Computed values

At the rev-vdW-DF2 level, the SiH2N(C(CH3)(NCH3))(CH3) adsorbate on Si-terminated NiSi2(111) shows a shortest N-Si distance (adsorbate N, surface Si) of 1.89 Å, a shortest bond between an Si atom of the adsorbate and an Si atom of the surface of 2.33 Å, a max. C-N bond length (adsorbate) of 1.48 Å, a C-C bond length of the adsorbed species of 1.50 Å, a length of the N–Si bond in the adsorbed state of 1.82 Å and a max. Si-H bond length (adsorbate) of 1.50 Å.
At the rev-vdW-DF2 level, SiH3N(C(CH3)(NCH3))(CH3) adsorbed on a nickel/silicon-terminated NiSi(111) slab (remark: some starts fell apart, so it may be short-lived) shows a shortest N-Si distance (adsorbate N, surface Si) of 1.80 Å, a shortest C-Si distance (adsorbate C, surface Si) of 2.00 Å, a shortest Si-Ni distance (adsorbate Si, surface Ni) of 2.43 Å, a shortest bond between an Si atom of the adsorbate and an Si atom of the surface of 2.81 Å, a shortest H-Ni distance (adsorbate H, surface Ni) of 1.61 Å and a max. C-N bond length (adsorbate) of 1.56 Å.
At the rev-vdW-DF2 level, SiI2N(CH3)2* on the Si-terminated hexagonal MoSi2(10-11) surface shows a shortest N-Si distance (adsorbate N, surface Si) of 2.04 Å, a shortest Si-Mo distance (adsorbate Si, surface Mo) of 2.48 Å, a shortest bond between an Si atom of the adsorbate and an Si atom of the surface of 2.73 Å, a shortest I-Si distance (adsorbate I, surface Si) of 3.06 Å, a length of the C–N bond in the adsorbed state of 1.49 Å and a length of the N–Si bond in the adsorbed state of 1.95 Å.
According to r2SCAN+rVV10, an adsorbed N atom on Si(100)-2×1 with each dimer capped by one NH2 and one H and all NH2 groups along one side of the row (coverage of 0.85 nm⁻²) (remark: the gap nearly closes, so it's sensitive to the cell and method; a bond of the surface opens) has a shortest adsorbate–surface N–Si distance of 1.65 Å.
At the r2SCAN+rVV10 level, adsorbed N2 on the clean p(2×2)-reconstructed Si0.5Ge0.5(100) surface with buckled dimers (molecular adsorption, coverage 0.82 nm⁻²) (remark: one random arrangement of the alloy) shows a shortest adsorbate–surface N–Si distance of 1.88 Å and a largest change in N-N bond length on adsorption of 0.016 Å.
According to r2SCAN+rVV10, 1,2,4-triazole adsorbed on amorphous SiO2 with 4.1 F per nm² (molecular adsorption, coverage 0.69 nm⁻²) (remark: one small patch, and a learned potential made the glass; the surface is metastable, as it has a lower form) has a shortest adsorbate–surface N–Si distance of 2.03 Å, a largest change in carbon-nitrogen bond length on adsorption of -0.015 Å, a largest change in carbon-hydrogen bond length on adsorption of -0.003 Å and a largest change in N-N bond length on adsorption of 0.003 Å.
According to rev-vdW-DF2, CH2N adsorbed on Si-terminated IrSi(011) (axes b < a < c) has a shortest N-Si distance (adsorbate N, surface Si) of 1.74 Å, a max. C-H bond length (adsorbate) of 1.11 Å and a length of the C–N bond in the adsorbed state of 1.27 Å.
According to optB88-vdW, atomic N adsorbed on bare C54-TiSi2(001) (coverage of 0.64 nm⁻²) (remark: may include a relaxation of the slab itself; the thin slab distorts; the surface is metastable, as it has a lower form) has a shortest adsorbate–surface N–Si distance of 1.76 Å.
According to rev-vdW-DF2, the SiN(C(CH3)(NCH3))(CH3) adsorbate on Si-terminated CoSi2(111) has a shortest N-Si distance (adsorbate N, surface Si) of 1.89 Å, a shortest Si-Co distance (adsorbate Si, surface Co) of 2.40 Å, a shortest bond between an Si atom of the adsorbate and an Si atom of the surface of 2.41 Å, a max. C-N bond length (adsorbate) of 1.47 Å, a C-C bond length of the adsorbed species of 1.50 Å and a length of the N–Si bond in the adsorbed state of 1.81 Å.
According to rev-vdW-DF2, SiH3N(CH3)2 adsorbed on Si-terminated PtSi(011) (axes b < a < c) has a shortest N-Si distance (adsorbate N, surface Si) of 1.98 Å, a length of the C–N bond in the adsorbed state of 1.50 Å, a length of the N–Si bond in the adsorbed state of 1.85 Å and a max. Si-H bond length (adsorbate) of 1.49 Å.
According to rev-vdW-DF2, SiI2N(CH3)2(ads) on TaSi2(10-12) with Si termination has a shortest N-Si distance (adsorbate N, surface Si) of 1.94 Å, a shortest Si-Ta distance (adsorbate Si, surface Ta) of 2.61 Å, a shortest bond between an Si atom of the adsorbate and an Si atom of the surface of 2.67 Å, a length of the C–N bond in the adsorbed state of 1.49 Å, a length of the N–Si bond in the adsorbed state of 1.96 Å and a max. Si-I bond length (adsorbate) of 2.54 Å.
At the rev-vdW-DF2 level, SiF3N(CH3)2 adsorbed on Si-terminated MnP-type RhSi(011) (axes b < a < c) shows a shortest N-Si distance (adsorbate N, surface Si) of 2.11 Å, a length of the C–N bond in the adsorbed state of 1.50 Å, a length of the N–Si bond in the adsorbed state of 1.77 Å and a max. Si-F bond length (adsorbate) of 1.59 Å.
At the rev-vdW-DF2 level, SiHN(CH3)2 adsorbed on Si-terminated NbSi2(10-12) shows a shortest N-Si distance (adsorbate N, surface Si) of 1.94 Å, a shortest bond between an Si atom of the adsorbate and an Si atom of the surface of 2.53 Å, a shortest Si-Nb distance (adsorbate Si, surface Nb) of 2.62 Å, a length of the C–N bond in the adsorbed state of 1.48 Å, a length of the N–Si bond in the adsorbed state of 1.95 Å and a length of the Si–H bond in the adsorbed state of 1.51 Å.
According to rev-vdW-DF2, SiBrN(CH3)2(ads) on Si-terminated WSi2(112), tetragonal phase has a shortest N-Si distance (adsorbate N, surface Si) of 1.97 Å, a shortest bond between an Si atom of the adsorbate and an Si atom of the surface of 2.30 Å, a shortest Si-W distance (adsorbate Si, surface W) of 2.45 Å, a length of the C–N bond in the adsorbed state of 1.49 Å, a length of the N–Si bond in the adsorbed state of 1.88 Å and a length of the Si–Br bond in the adsorbed state of 2.27 Å.
At the rev-vdW-DF2 level, N(CH3)2* on Si-terminated TiSi(210) (cell axes b < c < a) shows a shortest N-Si distance (adsorbate N, surface Si) of 1.90 Å, a shortest N-Ti distance (adsorbate N, surface Ti) of 2.20 Å, a max. C-H bond length (adsorbate) of 1.11 Å and a length of the C–N bond in the adsorbed state of 1.48 Å.